Formula  Space group  System  Functional  Remark  Result
Cs4BaSr3Bi4  I-42m  +1.6% biaxial strain in the (001) plane  PBEsol  without LO-TO splitting  highest zone-center phonon 129 cm-1
Ni$_3$RuLu$_2$  No. 166  -  r2SCAN  -  volume 15.0 Å³/atom
In2Se5S  P1  +1% uniaxial strain along [001]  rVV10  -  volume 28.9 Å³/atom
VW$_2$Si$_2$  No. 127  -  r²SCAN+SOC  -  volume 13.9 Å³/atom
IrNaCs$_2$Cl$_6$  No. 225  uniaxially strained by -0.8% along [110]  vdW-DF3-opt2  -  volume 26.6 Å³/atom
La2AuZnAg2  Cm  -  PBEsol  -  calculated band gap 0.00 eV
monoclinic Au2CdSSeSnTe2  Cm, no. 8  -  AM05  -  density of states within about 0.2 eV of the Fermi level 0.059 states/eV per atom
AuAgSe$_2$  No. 12  -  vdW-DF  doubtful: it relaxed to a cell whose proportions differ from the given one's by over 8%  lowest optical phonon at the zone centre (negative if imaginary) 37.72 cm⁻¹
InAlTe3  C2/m  -  PET-MAD-S 1.6+D3(BJ) (machine-learned potential)  -  highest zone-centre vibration of the computed cell 341.9 cm⁻¹
B$_3$P$_2$N  No. 156  -  PBEsol  -  calculated band gap 0.28 eV
YBa  No. 187  -  PBEsol  -  formation energy 0.26 eV/atom
PdPt$_5$  No. 123  -  r2SCAN  -  resistivity at 300 K 12.0 μΩ cm